Computed values

- LuAlSi (Cmcm, No. 63): r2SCAN + SOC + Boltzmann transport (remark: the same calculation in r2SCAN missed its lab check) phonon-limited resistivity at 673 K (along a) 26.1 μΩ cm, phonon-limited resistivity at 673 K (along b) 64.6 μΩ cm, phonon-limited resistivity at 673 K (along c) 33.5 μΩ cm, phonon-limited resistivity at 673 K (averaged over directions) 35.9 μΩ cm
- GaAl7N8 (Cm), Pd on Ga's site, an ordered alloy: r2SCAN with HSE06 band edges highest stable charge 2 e, lowest stable charge -3 e
- reaction Ir(cod)(Cp)* → Ir(Cp)* + cod* on Ir(100), cod: 1,5-cyclooctadiene: optB88-vdW//rev-vdW-DF2 (remark: the same calculation in rev-vdW-DF2 missed its lab check; only an estimate, as no saddle converged) activation barrier from the adsorbed reactant 2.96 eV, energy of the transition state relative to the gas-phase reactant 1.24 eV
- aqueous Si–H oxidation of SiH2(OH)-H with peracetic acid as the oxidant, with 3 extra water molecules treated explicitly, 1 mol L⁻¹ etchant, oxidation via a multistep mechanism: B3LYP-D4/C-PCM (remark: this method missed its lab check) Gibbs energy rise at 25 °C (between the two points that set ωB97M-V's barrier) 80.0 kJ/mol
- SiH2Cl adsorbed on Ni/Si-terminated NiSi(111) precovered with 2.6 PF3 per nm², 1.16 nm² cell: rev-vdW-DF2 (remark: this method missed its lab check on clean surfaces) formation energy (against SiH4(g), HCl(g) and H2(g)) -1.75 eV, change in adsorption energy from the clean surface (positive if weaker) 0.01 eV
- HZO (P-1, No. 2), Co_i, chemically ordered alloy: HSE06 distance from the Co atom to its nearest neighbour, O (charge +3) 1.81 Å, distance from the Co atom to its nearest neighbour, O (charge +2) 1.87 Å, distance from the Co atom to its nearest neighbour, O (charge +1) 2.00 Å, distance from the Co atom to its nearest neighbour, O (charge 0) 1.92 Å, distance from the Co atom to its nearest neighbour, O (charge -1) 1.87 Å
- Al7BN8 (Cm, No. 8), K_B, chemically ordered alloy: r2SCAN unpaired electrons (charge -1) 1, unpaired electrons (charge -2) 0.0
- Cl-covered Ge(111) with one adatom bound to each topmost Ge, etch step (*Ge)3GeCl + F(g) → (*Ge)2GeClF + *Ge• (F• breaking the Ge-Ge back bond), in-plane cell area of 1.25 nm²: r2SCAN+rVV10 change in the cell's outward dipole (after the step, with any gaseous product gone, from the surface before the step) -0.03 e Å
- zinc-blende boron phosphide, Ba_B: HSE06 (remark: a charge may not be stable; a further charge may be stable; not checked against measurements) highest stable charge 1 e
- C2H6 adsorbed on a bare In0.5Ga0.5As(110) slab, undissociated, 0.69 molecules/nm²: RPBE-D3//r2SCAN+rVV10 (remark: the same calculation in r2SCAN+rVV10 missed its lab check; the alloy is an ordered stand-in) adsorption energy (negative if bound) -0.22 eV
- a-SiO2 (4.1 OH/nm²), band of the symmetric Si-O stretch of O bonded to C and Si (mixed with the Si-C stretch of CH2 bonded to C and Si; one mode per cell) at the reacting site after the step O-H* + Si(nPr)(OMe)3 → O-Si(nPr)(OMe)2* + MeOH, simulation cell of 1.5 nm²: PBEsol (remark: not checked against measurements; one small patch, and a learned potential made the glass; another conformer than in r2SCAN+rVV10; the product may have lower forms; rough, from few k-points) infrared intensity (per cell, summed over both in-plane directions) 130 km/mol
- stepped Si(001)-2x1:H surface, SB steps, no rebonding at the edge, reaction SnH4(g) + H* → SnH3* + H2(g) (exchange with a surface group; the molecule's Sn atom gives one of its own H atoms to the leaving group, and takes the surface's) at a surface Si atom at a step's edge, surface supercell of 4.73 nm²: transition-state theory on ωB97M-V//r2SCAN+rVV10 with a CCSD(T) cluster correction (remark: not checked against measurements) log10 of the rate of crossing the barrier in s⁻¹ (from the gas at 1 Torr, per free site, 400 °C) -9.3, log10 of the rate of crossing the barrier in s⁻¹ (from the gas at 1 Torr, per free site, 600 °C) -6.1, log10 of the rate of crossing the barrier in s⁻¹ (from the gas at 1 Torr, per free site, 800 °C) -4.0, log10 of the rate of crossing the barrier in s⁻¹ (from the gas at 1 Torr, per free site, 1000 °C) -2.5, log10 of the rate constant of crossing the barrier in s⁻¹ (from the adsorbed state, 400 °C) -2.0, log10 of the rate constant of crossing the barrier in s⁻¹ (from the adsorbed state, 600 °C) 1.6
- otherwise clean GaP(001) with the 2×4 mixed-dimer reconstruction, reaction AsH2C(CH3)3(g) + CH3* → AsHC(CH3)3* + CH4(g) (exchange with a surface group; the molecule's H atom bonds to the surface group's C atom, and the rest of the molecule stays on the surface) at a surface Ga atom, H on an adjacent P atom, 2.36 nm² surface cell: HSE06-D3(BJ)//r2SCAN+rVV10 (remark: not checked against measurements) adsorption energy before reaction (negative if bound) -1.20 eV, reaction energy (from the separated reactants to the separated products) -1.37 eV, reaction energy (from the separated reactants to the adsorbed products, before desorption) -1.53 eV, desorption energy of the gaseous product 0.16 eV
- overlayer of Al2O3 on (001)-oriented GaAs terminated by arsenic atoms, As dangling bond (backed by two Ga and one As) (charge -1; 1.2 Å into the GaAs from the interface; nearest its centre are As at 0.0 Å, Ga at 2.5 Å and As at 2.5 Å) in a stack: PBEsol on HSE06 geometries (remark: atoms' shifts narrowly missed their lab check; one small model of the interface) initial-state As 3d binding-energy shift caused by the defect (one atom 0.0 Å from the defect's centre) -0.98 eV, initial-state Ga 2p binding-energy shift caused by the defect (one atom 2.5 Å from the defect's centre, the lower in value of 2 sorts there) -0.45 eV, initial-state Ga 2p binding-energy shift caused by the defect (one atom 2.5 Å from the defect's centre, the higher in value of 2 sorts there) -0.35 eV, initial-state As 3d binding-energy shift caused by the defect (one atom 2.5 Å from the defect's centre) -0.48 eV, initial-state Al 2p binding-energy shift caused by the defect (one atom 3.0 Å from the defect's centre) -0.32 eV, initial-state O 1s binding-energy shift caused by the defect (one atom 3.3 Å from the defect's centre, the lower in value of 2 sorts there) -0.43 eV
- ZnF2(110) surface, ligand transfer F* + B(CH3)3 → CH3* + BF(CH3)2, which hands CH3 to a top Zn atom (originally bonded to 5 F), cell area 1.65 nm²: HSE06-D3(BJ)//r2SCAN+rVV10 (remark: r2SCAN+rVV10 missed its lab check on barriers) activation barrier (from the adsorbed state) 1.03 eV, transition-state energy (relative to the separated reactants) 0.33 eV, reverse barrier (from the adsorbed products) 0.44 eV, overall barrier (largest rise from any state to a later one, desorption included) 1.32 eV
- reaction of H2PO4⁻ with Si(OH)2-O in the Si(OH)2O(SiH2O)4 ring (cluster model of SiO2) in aqueous solution, breaking the Si-O bond, 1 M etchant, 3 more waters treated explicitly, associative channel: ωB97M-V/SMD//B3LYP-D4 (remark: this method missed its lab check) gas-phase electronic part of the Gibbs energy barrier at 25 °C -138.1 kJ/mol, continuum solvation part of the Gibbs energy barrier at 25 °C 120.8 kJ/mol, zero-point part of the Gibbs energy barrier at 25 °C 3.3 kJ/mol, thermal enthalpy part of the Gibbs energy barrier at 25 °C -3.2 kJ/mol, entropic (-TΔS) part of the Gibbs energy barrier at 25 °C 66.9 kJ/mol